AM05 gives wurtzite CdSe a calculated minimum vertical gap between the valence and conduction bands of 0.61 eV. Experimentally, it has a band gap of 1.74 eV (300 K).
HSEsol predicts that orthorhombic BaSi$_{2}$O$_{5}$ has a calculated minimum vertical gap between the valence and conduction bands of 6.75 eV.
HSE06+D3 predicts that Cs$_{3}$Nb$_{2}$AsSe$_{11}$ (Cc) has a calculated minimum vertical gap between the valence and conduction bands of 2.04 eV.
MS2 predicts that B1 BaTe has a calculated minimum vertical gap between the valence and conduction bands of 2.24 eV.